Calculated properties

With PET-MAD-S 1.6+D3(BJ) (machine-learned potential), we obtain for HgZn3S3Te (space group R3m) (uniaxial strain ∥ [1-100]: -0.8%) an energy relative to the unstrained cell of 0.322 meV/atom and a uniaxial stress, positive in tension of -0.520 GPa. Calculations on wurtzite ZnS (space group P63mc) (+3% shear strain between [0001] and [11-20]) with WC yield an energy relative to the unstrained cell of 1.413 meV/atom and a shear stress of 0.802 GPa. With Tersoff (force field), we obtain for SiGe (space group P-6m2) (-0.5% biaxial strain in the (0001) plane) an energy relative to the unstrained cell of 0.673 meV/atom and a mean in-plane stress, positive in tension of -1.020 GPa. Calculations on InGa4PAs4 (space group R3m) ((0001) biaxial strain, ε = +1.5%) with PET-OMAD-S+D3(BJ) (machine-learned potential) yield an energy relative to the unstrained cell of 4.246 meV/atom and a mean in-plane stress, positive in tension of 2.002 GPa. Calculations on ditungsten nitride (space group P63/mmc) ((10-10) biaxial strain, ε = +4.5%) with PET-MAD-S 1.6 (machine-learned potential) yield an energy relative to the unstrained cell of 75.10 meV/atom and a mean in-plane stress, positive in tension of 21.23 GPa. With r²SCAN+D3(BJ), we obtain for CdZn4Se5 (space group R3m) ((0001) biaxial strain, ε = -0.75%) an energy relative to the unstrained cell of 0.998 meV/atom and a mean in-plane stress, positive in tension of -0.922 GPa. Calculations on delafossite CuGaO2 (space group R-3m) (+0.5% biaxial strain in the (10-10) plane) with PET-OMat-S+D3(BJ) (machine-learned potential) yield an energy relative to the unstrained cell of 0.640 meV/atom and a mean in-plane stress, positive in tension of 1.839 GPa. With MACE-MPA-0 (machine-learned potential), we obtain for LiAuH2 (space group R-3m) (uniaxial strain ∥ [11-20]: -1%) an energy relative to the unstrained cell of 0.104 meV/atom and a uniaxial stress, positive in tension of -0.296 GPa. Calculations on rock-salt titanium(IV) carbide (uniaxial strain ∥ [001]: -1.5%) with MEAM (force field) yield an energy relative to the unstrained cell of 3.858 meV/atom and a uniaxial stress, positive in tension of -7.769 GPa. Calculations on GaAl2As2Sb (space group Imm2) ((010) biaxial strain, ε = +1.2%) with r²SCAN+D4 yield an energy relative to the unstrained cell of 3.189 meV/atom and a mean in-plane stress, positive in tension of 1.752 GPa. Calculations on PdSe2 (space group P21/c) (-1% biaxial strain in the (001) plane) with rVV10 yield an energy relative to the unstrained cell of 0.593 meV/atom and a mean in-plane stress, positive in tension of -0.365 GPa. With DFT-PBEsol, we obtain for rhombohedral elemental antimony (space group R-3m) ((11-20) biaxial strain, ε = +1%) an energy relative to the unstrained cell of 1.432 meV/atom and a mean in-plane stress, positive in tension of 0.815 GPa. Calculations on wurtzite MgSe (space group P63mc) (-4.5% biaxial strain in the (10-10) plane) with PBEsol+D3(BJ)+SOC yield an energy relative to the unstrained cell of 17.97 meV/atom and a mean in-plane stress, positive in tension of -2.412 GPa. Calculations on Li2PbGeS3Se (space group Cm) ((010) biaxial strain, ε = +1%) with PET-MAD-S 1.6 (machine-learned potential) yield an energy relative to the unstrained cell of 0.835 meV/atom and a mean in-plane stress, positive in tension of 0.619 GPa. Calculations on strontium carbonate (space group R3m) (under uniaxial strain of +1.5% in the [0001] direction, other dimensions fixed) with BEEF-vdW yield an energy relative to the unstrained cell of 0.213 meV/atom and a uniaxial stress, positive in tension of 0.725 GPa. Calculations on Ga4Al2P3As3 (space group P-4m2) (uniaxial strain ∥ [100]: +1.5%) with DFT-PBEsol yield an energy relative to the unstrained cell of 1.779 meV/atom and a uniaxial stress, positive in tension of 1.760 GPa. Calculations on CaMg2Bi2 (space group P-3m1) ((0001) biaxial strain, ε = +1.5%) with DFT (LDA) yield an energy relative to the unstrained cell of 3.783 meV/atom and a mean in-plane stress, positive in tension of 1.364 GPa. With PET-MAD-S 1.6 (machine-learned potential), we obtain for SnCGeSi5 (space group Pmm2) (+2.25% shear, axes [001] and [010]) an energy relative to the unstrained cell of 2.082 meV/atom and a shear stress of 1.589 GPa. With r²SCAN+D3(BJ), we obtain for 3R-tungsten(IV) sulfide (space group R3m) (+4.5% shear, axes [11-20] and [0001]) an energy relative to the unstrained cell of 1.837 meV/atom and a shear stress of 0.718 GPa. Calculations on PbSnTe2 (space group R3m) (under uniaxial strain of +2.4% in the [1-100] direction, other dimensions fixed) with optB88-vdW yield an energy relative to the unstrained cell of 3.079 meV/atom and a uniaxial stress, positive in tension of 1.158 GPa. With DFT-PBEsol, we obtain for zinc monoxide (space group P63mc) ((11-20) biaxial strain, ε = +1%) an energy relative to the unstrained cell of 1.395 meV/atom and a mean in-plane stress, positive in tension of 1.922 GPa. Calculations on TaInS2 (space group P-6m2) (uniaxial strain ∥ [0001]: +2.4%) with DFT-r2SCAN (remark: doubtful) yield an energy relative to the unstrained cell of 4.828 meV/atom. With vdW-DF-C09, we obtain for L12 Pt3Ni (+6.75% shear, axes [110] and [001]) (remark: doubtful) an energy relative to the unstrained cell of 24.61 meV/atom. With DFT-PBEsol, we obtain for tetragonal zircon bismuth vanadium tetraoxide (+2.25% biaxial strain parallel to (001), zero out-of-plane strain) an energy relative to the unstrained cell of 9.820 meV/atom and a mean in-plane stress, positive in tension of 4.533 GPa.